Calculated properties

crystal, symmetry, system, theory, work function [eV]
Mn5Ge3, P63/mcm, "(10-12)-oriented surface, Ge termination above Mn", r2SCAN, 4.3
L12 VPd3, -, "(100)-oriented surface, VPd termination above 2 Pd", r2SCAN, 4.4